Formula & Case & Theory & Remark & C$_{Q}$(⁴⁷Ti) [MHz] \\
\hline
anatase titanium dioxide & chromium at the titanium position (CrTi), charge +2, spin 1, about Cs symmetry, nucleus: Ti with 6 O at 1.86 to 2.02 Å, 3.0 Å from the atom with the most spin, mean of 2 alike & r2SCAN on HSE06 geometries & not checked against measurements; a lower, rearranged state exists; the ground state is unsure & 12.2 \\